First-principles data

r2SCAN predicts that Rh5Ga2As in Pbam (remark: the crystal is unstable) has a ΔE_rxn for release of solid Ga of 1.41 eV per Ga atom.
r2SCAN gives Rh6CuGa5 in Cmmm a ΔE_rxn for release of solid Ga of 1.54 eV per Ga atom.